Calculated properties

- MgNi2AsO6 (No. 1): r²SCAN+U elastic modulus c11 339 GPa, elastic modulus c12 143 GPa, elastic modulus c13 112 GPa, elastic modulus c22 327 GPa, elastic modulus c23 105 GPa, elastic modulus c33 309 GPa
- Ag2SnSbTe4 (No. 10): r²SCAN+rVV10 elastic modulus c11 87.7 GPa, elastic modulus c12 38.6 GPa, elastic modulus c13 48.1 GPa, elastic modulus c22 92.7 GPa, elastic modulus c23 45.2 GPa, elastic modulus c33 83.7 GPa